We ran r2SCAN on r2SCAN+rVV10 geometries on the adsorbed product of the step Ru(chd)(CO)3 → Ru(chd)(CO)2* + CO (chd = 1,3-cyclohexadiene) on SiO2(101) (α-cristobalite, single SiOH: 4.9 nm⁻²) (surface concentration Γ = 0.61 nm⁻²) (remark: the product may have lower forms) and found that its ΔVL on adsorption with respect to the adsorbate-free substrate is -0.26 eV.